DFT results

The initial uptake of (2,4-dimethylpentadienyl)(ethylcyclopentadienyl)ruthenium after the inhibitor aniline (100 Pa; a layer with a one-molecule gap in each cell wherever it stays) on Ru(0001) (clean) vs. a-SiO2 (4.1 OH nm⁻²) (precursor partial pressure 10 Pa) was studied in transition-state theory on r²SCAN+rVV10 (no better than guessing on published processes) (remark: this method missed its lab check on sticking probabilities; first steps on ideal surfaces, not a film's selectivity; one patch of a glass that a learned potential made; the limits are for a further step that takes 1 s or no time; the slab has a lower form; this approach missed its lab check on selectivity; uptake on Ru(0001) may be too high; uptake on SiO2 is rough), where its lower bound on the base-10 logarithm of the uptake rate on Ru(0001) relative to SiO2 at 150 °C equals 0.0 and its orders of magnitude by which uptake on Ru(0001) is faster than on SiO2 at 150 °C, upper limit equals 7.8.

Within r2SCAN, a Si dangling bond (backed by three Si, a centre of the Pb family) with added H near the interface of Si4O5N2/Si(001) (0.9 Å deep in Si, measured from interface 1) (remark: one site in one model; shallow levels aren't counted; a lower structure may be missing) is found to have a defect charge stable across the Si bandgap of 0.00 e.